Simulation summary

MoS2 monolayer with 1.4 added H atoms/nm², recoil ejection of H from the surface, outward normal impulse on an outermost hydrogen atom bound to 1 surface sulfur atom, 1.40 nm² simulation cell at 0 K by DFT (r2SCAN) -> length of its H-S bond to the surface (before the kick) 1.40 Å, Bader charge of the kicked H (before the kick) 0.02 e, mean Bader charge of the S bonded to it (before the kick) -0.40 e
initially clean TiO2-terminated tetragonal SrTiO3(001) slab with 14.9 HF per square nanometre adsorbed, surface unit cell of 1.21 nm² by rev-vdW-DF2//r2SCAN+rVV10 (remark: a rebuilt layer, which a real surface needn't reach) -> shift of the vacuum level from the unmodified surface (against the potential deep in the slab) 0.21 eV
interstitial O near the interface of SiO2 on Si(110), 3.2 Å into the amorphous SiO2 from interface 1, bonded to 2 Si at charge 0, bonded to 1 H + 1 Si at charge -2 by hybrid DFT (HSE06) (remark: one site in one model; one charge is only metastable; its rebonding leaves an atom further out short of a bond; this method missed its lab check; includes rebonding) -> vertical level above valence band of Si (charge -1 to 0) 0.35 eV, relaxation energy after the vertical transition (charge -1 to 0) 1.46 eV, mass-weighted displacement ΔQ between the charge states (0/-1) 9.7 amu^½ Å
α-quartz GeO2 [P3121], Mo_Ge by DD-RSH-CAM -> classical barrier to nonradiative capture (electron capture at charge +2) 2.11 eV
4H-SiC, Ag_Si, 4H polytype, charge -1, spin 1, on the hexagonal site of Si, about C3v symmetry, nucleus: Si with 4 C at 1.83 to 1.89 Å, 1.83 Å from the atom with the most spin, mean of 3 alike by PBEsol on HSE06 geometries (remark: the isotropic part lacks core polarization) -> isotropic ²⁹Si hyperfine coupling a 6.93 MHz, axial ²⁹Si hyperfine coupling b (A∥ = a + 2b) 0.13 MHz
bare ZnS(110) of the F4̄3m zinc-blende polymorph, etch step *Zn + *SH + HCl(g) → *Zn-Cl + H2S(g) (HCl turning SH into H2S; once the site has reacted with 1 HCl), surface unit cell of 1.22 nm² by HSE06-D3(BJ)//r2SCAN+rVV10 (remark: not checked against measurements; other bonds change too) -> reaction energy (from the separated reactants to the separated products, at the best site found) -0.07 eV
bare Rh(111) surface, ordered monolayer of the thiol C2H6S (R-SH → RS* + ½ H2, R = ethyl), coverage 5.36 molecules nm⁻², 1 per surface cell by r2SCAN+rVV10 on rev-vdW-DF2 geometries (remark: not checked against measurements) -> reaction energy per molecule (from the uncoated surface and the gas, negative if favourable) -2.10 eV, work function of the uncoated surface 5.25 eV
Ge substituting for Rh at the Σ3 (111)[1-10] symmetric tilt grain boundary in CsCl-type RhAl, one solute atom per 0.61 nm² by DFT-PBEsol (remark: not checked against measurements; the solute relaxes over 1 Å off that site) -> segregation energy from a substitutional site in bulk RhAl (negative if bound) (most stable site) -1.94 eV
Ti5Si3 [P63/mcm], F_i, F at its preferred site, with 6 Ti in its coordination shell by DFT (r2SCAN) -> vibrational energy ħω of F in the fixed host (lowest of three modes) 29 meV, vibrational energy ħω of F in the fixed host (middle of three modes) 30 meV, vibrational energy ħω of F in the fixed host (highest of three modes) 30 meV
bare Au(111) surface, ordered monolayer of the phosphonic acid C7H9O3P (R-PO(OH)2 → RPO3H* + ½ H2, R = benzyl) by r2SCAN+rVV10 on rev-vdW-DF2 geometries (remark: not checked against measurements; without the herringbone reconstruction; a small difference, which magnifies errors) -> reaction energy per added molecule (on going from 3.43 to 3.92 per nm², negative if favourable) -0.3 eV, reaction energy per added molecule (on going from 3.92 to 4.58 per nm², negative if favourable) -0.8 eV
polar Pca2₁ phase of HfO2 with 6.25 cat.% Y and 6.25 cat.% Ta, (001) film biaxially strained by +2%, one Hf28Y2Ta2O64 SQS, P reversal in 32 f.u., lowest path found, path unconstrained by HSE06 on r2SCAN+rVV10 geometries -> calculated band gap (at the transition state) 5.50 eV
the second transition state in the aqueous cleavage of the B-O bond of B(OH)F-OSi(OH)3 (a cluster model of borosilicate glass) by F⁻ with NH4⁺, 3 further explicit waters, etchant at 1 mol/L, its parts already together, associative path; at this point: H transfer by B3LYP-D4/C-PCM -> B-O distance (bond to the leaving group) 1.521 Å, magnitude of the imaginary frequency 338 cm-1
Si4O5N2/Si(001) stack, Si atom (bonded to 2 O at 1.60 to 1.75 Å and 2 N at 1.67 Å; 1.6 Å from the defect's centre; 1.0 Å into the amorphous Si4O5N2 from the interface) at an N vacancy (charge +1; 0.4 Å into the amorphous Si4O5N2 from the interface) in a stack by HSE06 ΔSCF (remark: atoms' shifts narrowly missed their lab check; one small model of the interface; atoms move off their sites; the frozen core made Si's shifts 12% too large in test molecules) -> core-level Si 2p binding-energy shift (relative to the same atom without the defect) 1.46 eV
clean 2×1-reconstructed Si(001), reaction B(CH3)3(g) → B(CH3)2* + CH3* (dissociative adsorption; the two halves go to the two atoms of one dimer) at whichever two nearby dimer atoms give the lowest path (bare Si and bare Si), 2.36 nm² surface cell by transition-state theory on HSE06-D3(BJ)//r2SCAN+rVV10 (remark: r2SCAN+rVV10 missed its lab check on barriers) -> log10 of the rate constant of crossing the barrier in s⁻¹ (from the adsorbed state, 800 °C) 11.2, log10 of the rate constant of crossing the barrier in s⁻¹ (from the adsorbed state, 1000 °C) 11.3
decomposition of Al(C2H5)3* to Al(C2H5)2* + C2H5* on the (110) face of CoAl terminated by both aluminum and cobalt and carrying 14.3 Al adatoms per square nanometer, 0.91 nm² surface supercell by harmonic transition-state theory on RPBE//rev-vdW-DF2 (remark: the saddle has no imaginary mode on a rigid slab; may be too fast, as any rise to the separated fragments isn't counted) -> log10 of the reaction probability per collision from the gas (300 °C) -1.2
polar Pca2₁ phase of ZrO2 with 12.5 cat.% La and 6.25 cat.% W, 0 GPa, Zr26La4W2O64 quasirandom supercell, single configuration by r2SCAN+rVV10 -> effective coordination number of La 6.8, mean bond length of La 2.388 Å, effective coordination number of Zr 6.5, mean bond length of Zr 2.145 Å, effective coordination number of W 5.2, mean bond length of W 1.907 Å
TiN [Fm-3m], freestanding 1.06 nm (100) film, 5 atomic planes, ordered array of 5.6 N adatoms per nm² on the upper surface, at 300 K, current flow in the [001] direction by DFT (r2SCAN) (remark: not checked against measurements; the adsorbed layer is unstable against desorbing as molecules) -> ballistic conductance per width 13.5 G₀/nm, ballistic conductance per cross-sectional area 0.990 ×10¹⁵ S/m², ratio to the bulk's ballistic conductance per area 0.880, ratio to the bulk's conductivity (at the same constant relaxation time) 0.725, ratio to the clean film's ballistic conductance (along the same crystal direction) 0.840
LaCl3(CO) → LaCl2(CO) + Cl (gas phase) by B2GP-PLYP-D3(BJ)//ωB97X-D3(BJ) (remark: not checked against measurements) -> bond dissociation energy at 0 K 5.00 eV
gas-phase abstraction Mo((CH3)3CN)2(N(CH3)2)2 + OH → Mo(CH3C(CH2)(CH3)N)((CH3)3CN)(N(CH3)2)2 + H2O by transition-state theory with Eckart tunneling on ωB97M-V//ωB97X-D3(BJ) (remark: not checked against measurements; overstated, as the saddle lies below the reactants) -> log10 of the reaction probability per collision (100 °C, high-pressure limit) -3.2, log10 of the reaction probability per collision (200 °C, high-pressure limit) -3.5, log10 of the reaction probability per collision (300 °C, high-pressure limit) -3.7, log10 of the reaction probability per collision (400 °C, high-pressure limit) -3.8
gaseous RuMe(CO), name: carbonyl(methyl)ruthenium by B2GP-PLYP-D3(BJ)//ωB97X-D3(BJ) (remark: not checked against measurements; a ground state's spin is unsure; this method's vertical and adiabatic electronic energies are in an impossible order, so at least one is poor) -> adiabatic electron affinity 1.22 eV
amorphous oxide with a metal composition of In:Ga:Zn = 1:2:1, O atom (bonded to 2 In and 1 Ga; 3.90 Å from the defect) at an O vacancy with one H 3.9 Å away (charge -1; as H on metal; the missing O was bonded to 2 Ga and 1 Zn; the metals nearest to the vacant site are Ga at 1.3 Å, Ga at 2.1 Å, In at 2.1 Å, Ga at 3.3 Å and Ga at 3.4 Å) by HSE06 on r2SCAN geometries (remark: such values missed their lab check; a learned potential made the glass; metals trap two of the electrons, and in HSE06 such forms are almost never as stable as charge +1) -> quadrupole coupling C_Q of ¹⁷O 5.66 MHz
amorphous oxide with a metal composition of In:Ga:Zn = 2:1:2, O atom (neighbours Zn at 1.99 Å (which has 5 O), In at 2.18 Å (5 O), In at 2.24 Å (5 O), In at 2.26 Å (6 O)), no defects, quench #6 by r2SCAN ΔSCF (remark: not checked against measurements; a learned potential made the glass) -> core-level O 1s binding-energy shift (relative to its element's mean in the defect-free film) -0.13 eV
a-GaZnO (Ga:Zn = 2:1), Zn atom (bonded to 4 O; 3.94 Å from the defect) at an O vacancy (charge 0; the missing O was bonded to 2 Ga and 1 Zn; nearest metals Ga at 1.4 Å, Zn at 1.7 Å, Ga at 1.8 Å, Zn at 3.3 Å and Ga at 3.5 Å) by HSE06 on r2SCAN geometries (remark: such values missed their lab check; a learned potential made the glass) -> quadrupole coupling C_Q of ⁶⁷Zn 19.9 MHz
amorphous oxide with a metal composition of In:Ga:Zn = 1:4:1, O atom (bonded to 1 In and 2 Ga; 3.42 Å from the defect) at interstitial H (charge -1; as H on metal; nearest metals Ga at 1.7 Å, Zn at 1.9 Å, Zn at 2.6 Å, Ga at 3.1 Å and Ga at 3.3 Å) by DFT (r2SCAN) (remark: not checked against measurements; a learned potential made the glass; usually not the lowest form at this charge; without the cell's charged background, about 0.2 eV higher per unit of positive charge; with the core hole its sign may differ) -> initial-state O 1s binding-energy shift (relative to its element's mean in the defect-free film) 0.42 eV, initial-state O 1s binding-energy shift (relative to the same atom without the defect) 0.22 eV
a-InGaO (In:Ga = 2:1), O atom (bonded to 3 In and 1 Ga; 3.90 Å from the defect) at interstitial H (charge -1; as H on metal; nearest metals In at 1.8 Å, In at 2.0 Å, In at 3.0 Å, In at 3.4 Å and Ga at 3.5 Å) by DFT (r2SCAN) (remark: not checked against measurements; a learned potential made the glass; usually not the lowest form at this charge; includes a lasting rearrangement of the glass; without the cell's charged background, about 0.2 eV higher per unit of positive charge; with the core hole its sign may differ) -> initial-state O 1s binding-energy shift (relative to its element's mean in the defect-free film) 0.45 eV, initial-state O 1s binding-energy shift (relative to the same atom without the defect) 0.04 eV
three-step thermal ALD of CoSi2 with Co(CH2CHCH2)(CO)3, Si2Cl6 and H2 pulses, in that order, on CoSi2(110) with mixed Co–Si termination, doses: 10 Pa for 2 s then 100 Pa for 10 s then 100 Pa for 10 s, with 5 s purges by a mean-field microkinetic model on RPBE//rev-vdW-DF2 (worse than guessing on published processes) (remark: this model missed its lab check; the model has no sink for the precursor's carbon, so any that stays limits growth; no growth of CoSi2; that may be false, as this functional puts deposition too far uphill) -> net Co growth per cycle (400 °C) 0.00 atoms/nm², net Si growth per cycle (400 °C) 0.00 atoms/nm²
bare bixbyite In2O3(111), F atom (in F5W; bonded to W, and to In of the surface; one of 2 alike) of reacted WF6 (split into F5W (on In and O) and F (on In)), coverage 0.56 per nm² by HSE06 ΔSCF on r2SCAN+rVV10 geometries (remark: its lab check passed, but had no case like this; other products may be lower) -> core-level F 1s binding energy (from the vacuum level of the adsorbate-free surface, calibrated to one measured line) 691.24 eV
Bi/InAs(110) (single adatom, bare surface) by rev-vdW-DF2 (remark: the same calculation in r2SCAN+rVV10 missed its lab check on barriers) -> hopping diffusion barrier in the second easiest direction 1.070 eV
bilayer of a-Al2O3 on top of a-In3GaZn2O8, In atom (bonded to 4 O at 2.09 to 2.15 Å and 1 F at 2.24 Å; bonded to the added F; 0.7 Å into the amorphous Al2O3 from the interface) at an O vacancy with added F (charge +1; 1.2 Å into the amorphous In3GaZn2O8 from the interface) in a stack by PBEsol ΔSCF on HSE06 geometries (remark: atoms' shifts narrowly missed their lab check; one small model of the interface) -> core-level In 3d binding-energy shift (relative to the same atom without the defect) 0.66 eV, initial-state part of the In 3d shift (relative to the same atom without the defect) 0.58 eV, final-state (screening) part of the In 3d shift (relative to the same atom without the defect) 0.08 eV
NO adsorbed on Ir(111) precovered with 7.8 CO per nm², 1.03 nm² cell by optB88-vdW//rev-vdW-DF2 (remark: the same calculation in rev-vdW-DF2 missed its lab check on clean surfaces) -> adsorption energy (negative if bound) -1.75 eV, change in adsorption energy from the clean surface (positive if weaker) 0.40 eV
β-Ga2O3 [C2/m], Ca_Ga-Si_Ga pair, charge +1, spin 1/2, on the Ga site with 4 O at a mean 1.84 Å and the Ga site with 6 O at a mean 2.00 Å, about C1 symmetry, nucleus: Si with 4 O at 1.62 to 1.66 Å, part of the defect, 4.82 Å from the atom with the most spin by r2SCAN on HSE06 geometries (remark: the isotropic part lacks core polarization) -> isotropic ²⁹Si hyperfine coupling a 0.10 MHz, axial ²⁹Si hyperfine coupling b (A∥ = a + 2b) -0.11 MHz
low quartz SiO2(10-10) with 7.6 vicinal hydroxyls per nm², C atom (in C5H16NSi, which has no bond to the surface; bonded to 3 H and Si; C-Si 1.86 Å) of reacted SiMe3(NMe2) (turned into C5H16NSi (with H from the slab, with no bond to the surface)), at a coverage of 0.76/nm² by r2SCAN+rVV10 (remark: other products may be lower) -> bond length C-H 1.09 Å, height above the adsorbate-free surface's top heavy atom 4.7 Å